Simulation summary

[hybrid DFT (HSE06)] AuPbAs (P3m1, no. 156): formation energy = -0.05 eV/atom